Computed values

crystal & system & functional & remark & average ion-clamped dielectric constant ε∞ \\
\hline
Ti-doped tetragonal HfO2 (P42/nmc) with 3.12% of the cation sites substituted & stress-free, one quasi-random Hf31TiO64 cell & r2SCAN & not checked against measurements & 4.77 \\
Si-doped tetragonal ZrO2 (P42/nmc, 12.5% cation substitution) with dopants sequentially filling adjacent cation planes perpendicular to the a axis of the polar phase & stress-free, Zr28Si4O64 cell & PBEsol & not checked against measurements; the tetragonal cell is distorted, and is tetragonal only on average & 5.28 \\
charge-compensated Ga-doped tetragonal Hf0.5Zr0.5O2 (P42/nmc) with Ga on 6.25% of cation sites and vacancies on 1.56% of O sites & clamped to the polar phase's (111) plane at -2% biaxial strain, in its own lowest orientation, one quasi-random Hf15Zr15Ga2O63 cell & r²SCAN+rVV10 & not checked against measurements; the tetragonal cell is distorted, and is tetragonal only on average; the cell is held, and may deform if free & 4.82 \\
monoclinic (P21/c) Hf0.5Zr0.5O2 with Ta on 3.12% of the cation sites and N on 1.56% of the anion sites & stress-free, one quasi-random Zr16Hf15TaO63N cell & LDA & not checked against measurements & 5.23 \\
HfO2:(La,Ta) in the polar Pca2₁ phase, on 6.25% and 6.25% of cation sites respectively & stress-free, one quasi-random Hf28La2Ta2O64 cell & PBEsol & not checked against measurements & 5.20 \\
tetragonal (P42/nmc) ZrO2 co-doped with 6.25 at.% Ga and 6.25 at.% Nb (cation basis) & stress-free, one quasi-random Zr28Ga2Nb2O64 cell & r²SCAN+rVV10 & not checked against measurements; the cell is held, and may deform if free & 5.11 \\
(Al,Sc):HfO2, tetragonal P42/nmc, 6.25% Al plus 6.25% Sc cation-site substitution with compensating vacancies on 3.12% of O sites & stress-free, one quasi-random Hf28Al2Sc2O62 cell & r²SCAN+rVV10 & not checked against measurements; the tetragonal cell is distorted, and is tetragonal only on average & 4.60 \\
monoclinic (P21/c) ZrO2 with S on 6.25% of the anion sites & stress-free, Zr32O60S4 cell & r2SCAN & not checked against measurements & 5.36 \\
Ce-doped tetragonal HfO2 (P42/nmc) with 6.25% of the cation sites substituted & clamped to the polar phase's (111) plane at 0% biaxial strain, in its own lowest orientation, one quasi-random Hf30Ce2O64 cell & r²SCAN+rVV10 & not checked against measurements & 4.91 \\
Pca2₁ ZrO2 with 6.25% In on cation sites, compensated by vacancies on 1.56% of O sites & stress-free, one quasi-random Zr30In2O63 cell & LDA & not checked against measurements & 5.44 \\
tetragonal (P42/nmc) HfO2 with B on 6.25% of the cation sites and compensating vacancies on 1.56% of the O sites & stress-free, one quasi-random Hf30B2O63 cell & r²SCAN+rVV10 & not checked against measurements; the tetragonal cell is distorted, and is tetragonal only on average & 4.60 \\
Ce-doped tetragonal Hf0.5Zr0.5O2 (P42/nmc) with 6.25% of the cation sites substituted & clamped to the polar phase's (111) plane at +3% biaxial strain, in its own lowest orientation, one quasi-random Hf15Zr15Ce2O64 cell & r²SCAN+rVV10 & not checked against measurements; the tetragonal cell is distorted, and is tetragonal only on average & 5.01 \\
tetragonal (P42/nmc) Hf0.5Zr0.5O2 with Gd on 6.25% of the cation sites and compensating vacancies on 1.56% of the O sites & clamped to the polar phase's (111) plane at -1% biaxial strain, in its own lowest orientation, one quasi-random Hf15Zr15Gd2O63 cell & PBEsol & not checked against measurements; the tetragonal cell is distorted, and is tetragonal only on average & 5.30 \\
charge-compensated Nd-doped tetragonal ZrO2 (P42/nmc) with Nd on 6.25% of cation sites and vacancies on 1.56% of O sites & clamped to the polar phase's (001) plane at +2% biaxial strain, in its own lowest orientation, one quasi-random Zr30Nd2O63 cell & r²SCAN+rVV10 & not checked against measurements; the tetragonal cell is distorted, and is tetragonal only on average & 4.89 \\
Hf0.5Zr0.5O2 with the monoclinic P21/c structure, Eu acceptors on 18.8% of the cation sublattice, O-site vacancies (4.69%) providing charge compensation & stress-free, one quasi-random Hf13Zr13Eu6O61 cell & PBEsol & not checked against measurements & 4.93 \\
Hf0.5Zr0.5O2 with the monoclinic P21/c structure, Zn acceptors on 3.12% of the cation sublattice, O-site vacancies (1.56%) providing charge compensation & stress-free, one quasi-random Zr16Hf15ZnO63 cell & HSE06 & not checked against measurements & 4.35 \\